Crystal, Case, Method, Remark, Barrier height from the separately adsorbed reactants [eV]
MoO2F2* + Si* → MoO2F* + SiF* on Mo(110) (10.7 Si/nm² precoverage), 1.12 nm² surface supercell, optB88-vdW//rev-vdW-DF2, the same calculation in rev-vdW-DF2 missed its lab check on clean surfaces' barriers; the surface itself rearranges; an adsorbed state may be short-lived, 0.49
reaction of adsorbed acac with adsorbed O to give adsorbed CH3C(O)CHC(CH2)O and OH on Rh(100), acac: acetylacetonate, rev-vdW-DF2, this method missed its lab check, 0.86